With DFT-r2SCAN, we obtain for Ga4AlP2N3 (Cm) (remark: doubtful: it includes the strain energy of another functional's geometry) an energy of mixing from Ga4AlP5 and Ga4AlN5 in the Imm2 structure of 222.3 meV/atom.